Calculated properties

TASK predicts that a Ga vacancy near the interface of Al2O3 on GaN(0001) (1.6 Å into GaN from interface 2, N-polarity (000-1) face of GaN touching Al$_2$O$_3$, 4 bonds to N) (remark: one site in one model; not converged with the cell's size; the same calculation in HSE06 missed its lab check) has a (-2/-3) charge transition level above the VBM of GaN of 2.09 eV.
HISS gives an N vacancy near the interface of SiO$_2$ on polar GaN surfaces (depth 1.3 Å in the GaN, Ga-polar (0001) face against SiO$_2$, interface 1) (remark: one site in one model; one charge is only metastable; the defect moves or rebonds away from this site; includes a wider rearrangement of the stack; the same calculation in HSE06 missed its lab check) a (-1/-2) charge transition level above the VBM of GaN of 4.95 eV and a (-1/-3) charge transition level above the VBM of GaN of 4.78 eV.